First-principles data

r²SCAN predicts that C solute at the fcc Cu Σ5 (001) twist grain boundary (solute in its most stable interstitial site, area per solute 0.64 nm²) (remark: this method missed its lab check) has a solute binding energy relative to an interstitial site in bulk Cu, negative if bound of -0.87 eV. PBEsol predicts that O at the Cu(111)/TaN(0001) coincidence interface with Ta-terminated WC-type TaN (one solute atom per 0.66 nm², with TaN strained -0.6% and -0.6% to fit a 4:3 surface-cell match at 30° rotation) (remark: not checked against measurements; an idealized interface, with no sites tried inside the TaN) has a solute trapping energy at the most stable trap site relative to an interstitial site in bulk Cu, negative if trapped of -2.74 eV. r²SCAN predicts that O segregant at the Ti-terminated Cu(111)/TiN(111) coincidence interface (ground-state interstitial site, one solute per 0.66 nm² of interface, 4:3 surface-cell match, rotation angle 30°, TiN under -2.4% and -2.4% in-plane strain) (remark: not checked against measurements; an idealized interface, with no sites tried inside the TiN) has a solute binding energy relative to an interstitial site in bulk Cu, negative if bound of -3.06 eV.